DFT-r2SCAN predicts that the 30° Shockley partial in BAs in F-43m, cubic (Burgers vector 1/6⟨112⟩, line along ⟨110⟩, glide plane (111), core structure: glide set, with its core atoms paired along the line, dipole array with cores 16 Å apart) (remark: not checked against measurements) has a d<sub>min</sub>(B-As) at the B core of 2.00 Å, a longest B–As bond length in the B dislocation core of 2.19 Å and a B–B bond distance in the B core of 1.82 Å.